Compound  Case  Method  Remark  Result
a-HfO2 with a surface OH coverage of 6.7 per nm²  reaction Ru(tmm)(CO)3 → Ru(tmm)(CO)2* + CO (Ru(tmm)(CO)3 = tricarbonyl(trimethylenemethane)ruthenium) at a full inhibitor layer of (dimethylamino)trimethylsilane (bound by SiMe3(NMe2) + H* → SiC3H9* + C2H7N; 2.5 per nm²), less one molecule per cell,, 1.19 nm² periodic slab, gas held at 10 Pa  transition-state theory on ωB97M-V//r2SCAN+rVV10  not checked against measurements; one patch of a glass that a learned potential made; with estimated vibrations  Arrhenius activation energy for desorption of the gaseous product at 250 °C 0.25 eV; log10 of the rate coefficient for desorption of the gaseous product in s⁻¹ at 250 °C 11.5
NH2/NH-terminated amorphous Si3N4 (4.3 NH2/nm², 4.3 NH/nm²)  reaction N-H* + RuCp2 → N-Ru(C5H5)* + CpH (RuCp2 = bis(cyclopentadienyl)ruthenium), 1.16 nm² periodic slab, gas held at 10 Pa  transition-state theory on ωB97M-V//r2SCAN+rVV10  not checked against measurements; its edge-sharing tetrahedra may be unusually reactive; one patch of a glass that a learned potential made; the slab has a lower form  Arrhenius activation energy for desorption of the gaseous product at 250 °C 0.70 eV; log10 of the rate coefficient for desorption of the gaseous product in s⁻¹ at 250 °C 11.6
amorphous SiO2 with 4.1 OH per nm²  reaction O-H* + InMe3 → O-InMe2* + CH4 (InMe3 = trimethylindium), 1.45 nm² cell, gas at 10 Pa  transition-state theory on HSE06-D3(BJ)//r2SCAN+rVV10  not checked against measurements; one patch of a glass that a learned potential made; the slab has a lower form  Arrhenius activation energy for desorption of the gaseous product at 250 °C 0.07 eV; log10 of the rate coefficient for desorption of the gaseous product in s⁻¹ at 250 °C 12.5
a-Al2O3 with a surface OH coverage of 7.2 per nm²  reaction [C4H10O3P]* + Mo(cht)(CO)3 → [C4H10O3P]Mo(cht)(CO)2* + CO (Mo(cht)(CO)3 = tricarbonyl(cycloheptatriene)molybdenum) at a full inhibitor layer of butylphosphonic acid (bound by BuPO3H2 + OH* → PC4H10O3* + H2O; 5.4 per nm²), less one molecule per cell,, 1.11 nm² periodic slab, gas held at 10 Pa  transition-state theory on r2SCAN+rVV10  not checked against measurements; one patch of a glass that a learned potential made; the reference layer relaxed to a lower form; the separated products may be too high; the slab has a lower form; with estimated vibrations  Arrhenius activation energy for desorption of the gaseous product at 250 °C 0.51 eV; log10(ν_des / s⁻¹) of the gaseous product at 250 °C 15.9; log10 of the rate coefficient for desorption of the gaseous product in s⁻¹ at 250 °C 11.0
a-Ta2O5 with a surface OH coverage of 4.7 per nm²  reaction C2H3O2* + H2O → AcOH + OH* at a full inhibitor layer of acetic acid (bound by AcOH + OH* → C2H3O2* + H2O; 3.9 per nm²), 1.27 nm² periodic slab, gas held at 10 Pa  transition-state theory on HSE06-D3(BJ)//r2SCAN+rVV10  r2SCAN+rVV10 missed its lab check on layers' densities and losses; one patch of a glass that a learned potential made; the reference surface relaxed to a lower form; the slab has a lower form  Arrhenius activation energy for desorption of the gaseous product at 250 °C 1.33 eV; log10 of the rate coefficient for desorption of the gaseous product in s⁻¹ at 250 °C 5.1; log10 of the reaction probability at 250 °C -4.6
amorphous WO3 with 4.1 OH per nm² (a model of tungsten's native oxide)  reaction O-H* + Hf(OiPr)4 → O-Hf(OiPr)3* + iPrOH (Hf(OiPr)4 = tetraisopropoxohafnium), 1.46 nm² cell, gas at 10 Pa  transition-state theory on HSE06-D3(BJ)//r2SCAN+rVV10  not checked against measurements; an upper limit; one patch of a glass that a learned potential made; other bonds change too  Arrhenius activation energy for desorption of the gaseous product at 250 °C 1.13 eV; log10 of the rate coefficient for desorption of the gaseous product in s⁻¹ at 250 °C 7.6